At the PET-MAD-S 1.6 (machine-learned potential) level, FrLi2AgS2 (C2/m) (remark: doubtful: the cell and its end members may not have kept one structure) shows a mixing enthalpy with respect to P-3m1 FrLi₃S₂ and P-3m1 FrAg₃S₂ of -20.05 meV/atom.